Task: estimate the r²SCAN+rVV10 result for La-doped ferroelectric HfO2 (Pca21, 12.5% cation substitution, 3.12% of O sites vacant for charge compensation) with dopants filling adjacent (001) cation planes one after another (σ = 0, Hf28La4O62 supercell) (remark: the polar phase is strongly distorted).
Answer: mean Born effective charge of La 4.20 e, mean Born effective charge of Hf 5.16 e and mean Born effective charge of O -2.60 e